Within rMS-RPBEl, a (11-20)-oriented surface of hexagonal Ru-Pt compound RuPt (P-6m2) (film thickness 8.2 Å) is found to have an E_surf of 2.52 J/m2. Within DFT-r2SCAN, the (010) surface of MgRh2Zn3 (P21/m) (4.0 Å film) is found to have a computed energy band gap of 0.00 eV. Within DFT-r2SCAN, a neutral F vacancy (4-fold site) in monoclinic BaSr2ZnF8 (barium strontium zinc fluoride) (P2/m) (36-atom simulation cell) is found to have a net spin magnetization integrated over the cell of 1 μ_B and a maximum spin magnetic moment on a single atom of 0.248 μ_B. trigonal V3WAl2C2 (vanadium tungsten aluminum carbide) (P3m1) was studied in DFT-r2SCAN, where its E_f equals -0.49 eV atom⁻¹. tetragonal CeOBiS2 (P4/nmm) was studied in DFT-PBEsol, where its E_f equals -1.74 eV atom⁻¹. Pb substituting for Y (site 2 of 3) in monoclinic Y2O3 (C2/m) (1 in 12) was studied in DFT-r2SCAN, where its substitutional energy equals 7.80 eV. Within r²SCAN+rVV10, Hg substituting for Cu in Cu2ZnGeTe4 (I-42m) (1 in 8) (remark: doubtful: it includes the strain energy of another functional's geometry) is found to have a substitutional energy of 0.59 eV. Within DFT-r2SCAN, trigonal Pt-Cu-Al compound PtCu2Al2 (P3m1) is found to have an E_f of -0.49 eV atom⁻¹. A sheet of tetragonal Ni5AsTe2 (I4/mmm) (number of layers: 1) was studied in r²SCAN+rVV10, where its computed energy band gap equals 0.00 eV. tetragonal Zr-Nb-Mo compound ZrNb2Mo (P4/mmm) was studied in HSE03, where its density of states N(E) averaged over approximately EF ± 0.2 eV equals 1.014 states/eV per atom and its avg. Fermi velocity vF equals 4.739 10⁵ m/s. Substitutional Ir on the Ta site in trigonal Ba3SrTa2O9 (barium strontium tantalum oxide) (P-3m1) (site fraction 1/4) was studied in DFT (LDA), where its net spin magnetization integrated over the cell equals 2 μ_B and its maximum spin magnetic moment on a single atom equals 1.028 μ_B. Se substituting for As in Na3AlAs2 (Ibam) (1 in 16) was studied in DFT (LDA) (remark: doubtful), where its net spin magnetization integrated over the cell equals 0.007 μ_B and its maximum spin magnetic moment on a single atom equals 0.000 μ_B. Within DFT-PBEsol, a (0001)-oriented surface of trigonal In2Te (indium telluride) (P-3m1) (film thickness 22.1 Å) is found to have a density of states N(E) averaged over approximately EF ± 0.2 eV of 0.327 states/eV per atom. A neutral He interstitial in Ta2NbMoB4 (Amm2) (24-atom cell) was studied in MN15-L, where its density of states N(E) averaged over approximately EF ± 0.4 eV equals 0.334 states/eV per atom. Within DFT-HSE06, a (010)-oriented surface of monoclinic BiGaSe3 (bismuth gallium selenide) (P2_1/m) (film thickness 7.8 Å) (remark: doubtful: the cells may differ in a second way, such as a distortion that only some of them made, so their differences needn't come from the stated change) is found to have a computed Eg^dir of 2.230 eV. Within DFT-HSE06, a (010)-oriented surface of orthorhombic Cu-Zn-Ga compound Cu7Zn2Ga2 (Imm2) (film thickness 10.8 Å) (remark: doubtful: it includes the strain energy of another functional's geometry) is found to have an E_surf of 1.20 J/m2. Within MS-B86bl, triclinic Sb2SnSe5 (P1) (remark: doubtful: it includes the strain energy of another functional's geometry) is found to have an E_f of -0.19 eV atom⁻¹. Within DFT-r2SCAN, cubic W-Au compound WAu3 (Fm-3m) (remark: doubtful: the cell and its end members may not have kept one structure) is found to have a ΔE_mix vs. Im-3m W and Im-3m Au of 579.7 meV per atom. Within DFT-PBEsol, ScRhSi3 (Cmmm) is found to have an E_f of -0.72 eV atom⁻¹. Within DFT-HSE06, substitutional Al on the Au site in monoclinic NiAuTe4 (nickel gold telluride) (P2/m) (site fraction 1/4) (remark: doubtful: it includes the strain energy of another functional's geometry) is found to have a substitutional energy of -0.63 eV. A (001)-oriented surface of tetragonal Au-Cu compound Au5Cu4 (I4/mmm) (film thickness 5.5 Å) was studied in DFT-HSE06 (remark: doubtful: it includes the strain energy of another functional's geometry), where its E_surf equals 1.14 J/m2. Within PET-MAD-S 1.6 (machine-learned potential), Y3ScPt4Ag4 (Cm) (remark: doubtful) is found to have a formation energy referenced to the Cmcm phases of YPtAg and ScPtAg of 11.79 meV per atom. Within rev-vdW-DF2, monoclinic Mn-Pt-Ni compound MnPtNi4 (P2/m) is found to have a density of states N(E) averaged over approximately EF ± 0.4 eV of 1.258 states/eV per atom, a degree of spin polarisation around EF of -23.85 % and a maximum spin magnetic moment on a single atom of 3.315 μ_B. monoclinic CuWS4 (copper tungsten sulfide) (C2/c) was studied in r²SCAN+rVV10, where its density equals 5.133 g/cm^3, its mean NN distance equals 2.235 angstrom, its cell parameter a equals 7.495 angstrom, its b lattice parameter equals 15.84 angstrom, its c lattice constant equals 5.359 angstrom and its lattice parameter β (conventional cell) equals 130.2 degrees.